DFT results

CuInSTe [Cc] by HSE12 (remark: doubtful: it includes the strain energy of another functional's geometry) → CuInS2–CuInTe2 mixing energy (I-42d endmembers as reference) 27.70 meV/atom